HSE06 on r2SCAN geometries run on low-density amorphous InGaZnO4 (5.53 g/cm³), O atom (bonded to 2 In, 1 Ga and 1 Zn; 2.66 Å from the defect) at interstitial H (charge -1; as H on metal; nearest metals Ga at 1.6 Å, In at 2.5 Å, In at 2.5 Å, Zn at 2.6 Å and Ga at 2.6 Å) (remark: such values missed their lab check; a learned potential made the glass; usually not the lowest form at this charge) finished: ¹⁷O C_Q = -1.89 MHz